DFT results

Crystal; Symmetry; Case; Functional; Remark; Result; measured
MgNi₂F₆; P4₂/mnm; temperature: 300, grain: 20; r2SCAN+U; without scattering by spins; "largest principal value of the r2SCAN+U BTE lattice thermal conductivity tensor at room temperature 17.60 W/m·K; κl,avg (300 K, isotopically pure, BTE, r²SCAN+U) 14.49 W/m·K; κph,a (300 K, r2SCAN+U BTE) 12.61 W/m·K; b-axis lattice thermal conductivity κl at room temperature from Boltzmann transport theory at the r²SCAN+U level 12.61 W/m·K; lattice thermal conductivity along the c axis at room temperature (BTE, r2SCAN+U) 17.60 W/m·K"; -
BaSrLaBiO₆; P1̄; -; r2SCAN with the gap of HSE06, with independent particles; -; "imaginary part of the film's refractive index at 633 nm 0.00; film n at 633 nm 2.06"; -
Li2CN2; I4/mmm; -; Boltzmann equation in r2SCAN; -; "wave-like tunneling fraction of the lattice thermal conductivity at room temperature from the Boltzmann transport equation with r2SCAN 1.66 %; r2SCAN Boltzmann-transport lattice thermal conductivity anisotropy (highest/lowest direction) at room temperature 1.19; worst-direction phonon thermal conductivity kph at room temperature (Boltzmann transport, r2SCAN) 13.67 W/m·K; mean relative phonon linewidth at room temperature (BTE, r2SCAN) 1.74 %; average κL at room temperature (BTE, r2SCAN) 15.39 W/m·K; r2SCAN orientationally averaged lattice thermal conductivity κ_lat for 20 nm grains at room temperature 7 W/m·K"; -
BaAg₆O₄; Pnna; -; HSE06; -; formation energy from the elements -0.56 eV atom⁻¹; -
Mg₂InTaO₆; R3; -; r2SCAN+rVV10; -; "modulus of rigidity 88 GPa; elastic modulus 225 GPa"; -
Sc2AgSi2; P4/mbm; -; r2SCAN; -; "modulus of rigidity 68 GPa; elastic modulus 167 GPa"; -
KAlMo2O8; P-3m1; -; r2SCAN; -; net spin moment 0.00 μB/atom; -
Dy₃CS₂; Immm; -; linear response in r2SCAN; -; electron-phonon mass enhancement parameter λ at the r2SCAN level, after any spin-orbit coupling correction 0.40; -
(100)-oriented olivine Mn₂GeO₄ surface; -; -; r2SCAN+U; -; E_vac − E_VBM 4.43 eV; -
SrAg₂O₂; I4₁/amd; -; r2SCAN; -; "volumetric mass density 6.68 g/cm³; energy above the lowest-energy combination of other phases 49 meV atom⁻¹; cohesive energy 3.92 eV atom⁻¹"; -
Lu₆WO₁₂; R3̄; -; time-dependent r2SCAN; -; TDDFT principal electron energy-loss peak position 17.1 eV; -
Cd2GeO4; Pnma; -; r2SCAN; -; "lattice thermal conductivity along the a axis at room temperature from the Boltzmann transport equation with r2SCAN 1.61 W/m·K; b-axis lattice thermal conductivity at room temperature from the Boltzmann transport equation with r2SCAN 2.27 W/m·K; lattice thermal conductivity κL in the c direction at room temperature from the phonon BTE with the r2SCAN functional 1.78 W/m·K; thermal-conductivity-weighted median phonon mean free path at room temperature from r2SCAN BTE calculations 26.6 nm; r2SCAN-BTE orientationally averaged lattice thermal conductivity at room temperature in the isotopically pure limit 1.90 W/m·K; proportion of heat-carrying phonon scattering due to four-phonon interactions in an r2SCAN BTE calculation at room temperature 22.5 %"; -
pilsenite (Bi₄Te₃); -; -; r2SCAN+D4; -; "photon-energy span of the hyperbolic band 0.00 eV; C*ab 4; perceptual lightness L* 87; CIE a* -3; CIELAB yellow-blue coordinate b* -3; planar-surface αs 36 %"; -
ordered Cd₀.₈Zn₀.₂Te; R3m; -; evGW0 from r2SCAN; -; minimum vertical QP gap in eigenvalue-only self-consistent GW with fixed W (evGW0) 1.79 eV; Cd0.8Zn0.2Te (alloy, F-43m): optical gap 1.57 eV (300 K, transmission cut-on energy, optical transmission)
alpha-MoSi₂; I4/mmm; -; phonons alone in r2SCAN, at 300 K; -; "electron mean free path λ at room temperature (r2SCAN, with any SOC correction) 42.1 nm; r2SCAN electron-phonon resistivity at room temperature, SOC-corrected where applicable 14.59 micro-ohm cm"; -
MnFe₂Ga₃; Cmmm; double counting: fixed, bands: pbesol, kelvin: 600, wavelength: 5000; PBEsol+DMFT at 600 K with a fixed double counting, paramagnetic, from the conductivity under 0.5 eV; -; DMFT plasma frequency from the optical conductivity below 0.5 eV 3.74 eV; -